Simulation summary

Calculations on FeIn₂SnO₆ (space group R3̄, #148) ((0001)-layered antiferromagnetic order) with DFT (r2SCAN) (remark: doubtful: the cell isn't fully relaxed) yield an electronic density of states near the Fermi level (within about 0.4 eV) of 0.174 states/eV per atom, a maximum local spin moment of 3.657 μ_B and a relative energy vs. the run started from ferromagnetic order of -102.1 meV per Fe atom. Calculations on Hf₅Si₃ (space group P6₃/mcm, #193) with DFT (PBEsol) yield an electronic density of states near the Fermi level (within about 0.4 eV) of 0.485 states/eV per atom. With WC, we obtain for Pb3Sn2HgSe6 (space group C2/m) an electronic density of states near the Fermi level (within about 0.4 eV) of 0.187 states/eV per atom. Calculations on Au₃In₃S₃Te₂Se (space group Cm, #8) with DFT (r2SCAN) (remark: doubtful: this method may have relaxed the cell to another structure than the given one) yield an electronic density of states near the Fermi level (within about 0.4 eV) of 0.230 states/eV per atom.